Simulation summary

| Formula | Case | Method | Remark | Forward barrier from the adsorbed state [eV] | ΔE_TS (vs. separated reactants) [eV] | Reverse activation barrier E_a,r with respect to the adsorbed products [eV] | Maximum rise in energy from any state to a later one on the full reaction and desorption profile [eV] |
|---|---|---|---|---|---|---|---|
| amorphous SiO2 with 4.1 × 10¹⁴ OH groups/cm² | reaction O-H* + MgCp2 → O-Mg(C5H5)* + CpH (first ligand exchange), 1.45 nm² supercell | HSE06-D3(BJ)//r²SCAN+rVV10 | r2SCAN+rVV10 missed its lab check on barriers; a higher saddle may lie on the way; one patch of a glass that a learned potential made; the reference surface relaxed to a lower form | 0.20 | -0.96 | 0.62 | 0.70 |